Simulation summary

| compound | method | equilibrium interfacial distance d_0 [Å] |
|---|---|---|
| Hf(0001) on HfO2(101) (tetragonal zirconia structure) | r²SCAN+rVV10 | 1.19 |
| Ni(001) coating on Sr-ended SrHfO3(101) | r²SCAN+rVV10 | 2.25 |
| CuAu(101) coating on MgTiO3(10−14) | r²SCAN+rVV10 | 1.92 |
| Ag(001) coating on anatase-type TiO2(101) | r²SCAN+rVV10 | 2.20 |
| Pt(111) on NaTaO3(120) (orthorhombic perovskite structure) | r²SCAN+rVV10 | 1.87 |
| Tl(0001) coating on Ca-ended CaZrO3(010) | r²SCAN+rVV10 | 2.77 |
| Nb(110) coating on BaO(001) | r²SCAN+rVV10 | 2.31 |
| Ir(001) on LaAlO3(10−10) (rhombohedral perovskite structure) | r²SCAN+rVV10 | 1.59 |
| Co(0001) on LiNbO3(11−20) (lithium niobate structure) | r²SCAN+rVV10 | 1.47 |
| Re(0001) coating on Ca-ended CaSnO3(010) | r²SCAN+rVV10 | 2.38 |
| Co(0001) on TiC(110) (rock salt structure) | r²SCAN+rVV10 | 1.51 |
| W(110) on ZrSiO4(100) (zircon structure) | r²SCAN+rVV10 | 1.98 |